Calculated properties

## interstitial O in amorphous InGaZnO4 (cooled at 3 K/ps), at a site where it rests at charge 0 as a peroxide ion, with O bonded to Zn at 2.08 Å, Ga at 2.20 Å, Zn at 2.21 Å, and O bonded to Ga at 1.93 Å, In at 2.20 Å, Fermi level at the conduction band minimum, against ½O2
HISS results
remark: a learned potential made the glass; not checked against measurements, and a related check on crystals missed; one site in one model; includes a lasting rearrangement of the glass
formation energy (charge -2): -2.24 eV

## an O vacancy with 2 N in place of 2 O beside it near the interface of orthorhombic HfO2(100) on amorphous SiO2, 0.3 Å into the orthorhombic HfO2 from interface 1
r2SCAN results
remark: one site in one model; a metastable level in HSE06; includes a wider rearrangement of the stack; the same calculation in HSE06 missed its lab check
transition level above valence band of orthorhombic HfO2 (+3/+2): 1.12 eV

## amorphous SiO2 bearing 4.1 fluorine atoms per square nanometer, Hf atom (bonded to 4 O, and to O of the surface) of intact adsorbed Hf(OMe)4, coverage 0.69 per nm²
r2SCAN+rVV10 results
remark: one small patch, and a learned potential made the glass; the surface is metastable, as it has a lower form; at best metastable, as a reacted form is lower
shortest bond length Hf-O: 1.89 Å
longest bond length Hf-O: 2.21 Å
bond length Hf-O (to the surface): 2.17 Å
height above the adsorbate-free surface's top heavy atom: 1.5 Å

## HfN (space group Fm-3m), free-standing 2.25 nm thick (100) film, 10 atomic layers, 300 K, current along [001]
r2SCAN results
remark: not checked against measurements
ballistic conductance per width (Fermi level shifted by -0.2 eV): 26.7 G₀/nm
ballistic conductance per width (Fermi level shifted by -0.1 eV): 26.5 G₀/nm
ballistic conductance per width (Fermi level shifted by +0.1 eV): 28.1 G₀/nm
ballistic conductance per width (Fermi level shifted by +0.2 eV): 27.8 G₀/nm